amorphous Si3N4 with 4.3 F and 4.3 NH per nm², inhibitor layer of butanethiol (bound by BuSH → C4H9S* + H*, opening a bond of the surface), 1.16 nm² cell, 0.9 molecules per nm²
functional: r²SCAN+rVV10
remark: one patch of a glass that a learned potential made; sensitive to the site; the slab has a lower form; this layer may not form
slab E_HOMO (vacuum level = 0): -5.94 eV
vacuum-referenced conduction band minimum (CBM) of the slab: -1.57 eV

O-site N dopant in amorphous InGaZnO (In/Ga/Zn = 2/2/1), at an O site originally bonded to In at 2.10 Å, In at 2.11 Å, In at 2.16 Å, In at 2.65 Å
functional: HSE06
remark: a learned potential made the glass; not checked against measurements, and a related check on crystals missed; a single hole may be bound too weakly; one site in one model
effective correlation energy U: -0.35 eV

gaseous MnI(CO)4⁺, sextet, cation of: tetracarbonyliodomanganese
functional: ωB97X-D3(BJ)
remark: a ground state's spin is unsure
Hirshfeld charge on Mn: 0.32 e
Hirshfeld charge on I: -0.14 e
net charge on each carbonyl ligand from Hirshfeld population analysis: 0.20 e
unpaired spin population on manganese from Hirshfeld analysis: 4.51
unpaired spin population on iodine from Hirshfeld analysis: 0.23
Hirshfeld α − β electron population per carbonyl ligand: 0.07

wz-AlN:Mg,Ti with 12.5% Mg and 12.5% Ti as percentages of all cation sites, stress-free, one quasi-random Al36Mg6Ti6N48 cell
functional: LDA
remark: the same calculation in r2SCAN+rVV10 missed its lab check
kt2 (electromechanical coupling): 14.7 %

zinc-blende Ge0.5Si0.5 in F-43m, No. 216, Pt_Si, ordered model, neutral, 1e20 defects/cm³
functional: PBEsol (partly with r²SCAN force constants) + T-matrix and Boltzmann transport
remark: the same calculation in r2SCAN missed its lab check; rough, as its electronic state depends on the k-points; the real, disordered material conducts heat much less well; rough, as an atom is too loosely held to be harmonic; the force constants are rough
mean phonon relaxation rate due to defect scattering at 0.5 THz: 29 ns⁻¹
mean phonon relaxation rate due to defect scattering at 1 THz: 21 ns⁻¹
mean phonon relaxation rate due to defect scattering at 1.5 THz: 58 ns⁻¹
mean phonon relaxation rate due to defect scattering at 2 THz: 190 ns⁻¹
mean phonon relaxation rate due to defect scattering at 3 THz: 95 ns⁻¹
mean phonon relaxation rate due to defect scattering at 4 THz: 90 ns⁻¹

sandwich of m-phase HfO2(010) between molybdenum (110) slabs (oxygen content raised by 5.6 atoms per nm²), O atom (bonded to 2 Hf at 2.01 to 2.16 Å and 1 Mo at 2.14 Å; 2.1 Å into the monoclinic HfO2(010) from the electrode's outer plane) in a stack
functional: r²SCAN ΔSCF
remark: atoms' shifts narrowly missed their lab check; one small model of the interface; the oxide's binding energies are probably too high
BE(O 1s) from the Fermi level after calibration against a single measured line: 530.03 eV

gas-phase reaction ScCl3(NH3)⁻ → ScCl2(NH3) + Cl⁻
functional: ωB97M-V//ωB97X-D3(BJ)
remark: not checked against measurements
energy of dissociation at 0 K: 2.38 eV

gaseous MoF2(NH2)⁺, triplet, cation of: amidodifluoromolybdenum
functional: ωB97X-D3(BJ)
Hirshfeld charge on Mo: 1.12 e
q_Hirshfeld per F atom: -0.16 e
sum of Hirshfeld atomic charges in the amido ligand: 0.19 e
unpaired spin population on molybdenum from Hirshfeld analysis: 1.89
Hirshfeld spin population per F atom: 0.09
amido ligand spin population (Hirshfeld): -0.07